When Sr₃W₂O₉ [R3̄m, rhombohedral] is calculated with r2SCAN, the maximum zone-centre vibrational frequency of the computational cell is 902.7 cm^-1.
When CsKNaH₂F [I4mm, tetragonal] is calculated with r2SCAN, the maximum zone-centre vibrational frequency of the computational cell is 944.1 cm^-1.
We ran SOGGA11 on YNbO₄ [P2/c, monoclinic] and found that its maximum zone-centre vibrational frequency of the computational cell is 802.3 cm^-1.
When ordered In₀.₅Al₀.₅P₀.₂₅Sb₀.₇₅ [Pmm2, orthorhombic] is calculated with HSE06, the maximum zone-centre vibrational frequency of the computational cell is 388.2 cm^-1.